Calculated properties

crystal	symmetry	theory	electron band mass [mₑ]
PbLaO2(NO3)	Cm	r2SCAN+rVV10	3.70
KBiHg2F8	No. 47	r²SCAN	1.00
Cs3SrCu2Br9	No. 164	r2SCAN+rVV10	1.20
α-MnO(OH)	-	r2SCAN+U	2.40
Ag2CuBrCl2	No. 36	r2SCAN+rVV10	0.47
K3InI4	No. 65	r2SCAN+rVV10	0.58
GeAs4Se8	No. 216	r2SCAN+rVV10	0.21
TiV3O8	No. 9	r2SCAN+U	3.00